- CaNiCuP2 (space group I-4m2): r²SCAN volume 14.6 Å³ per atom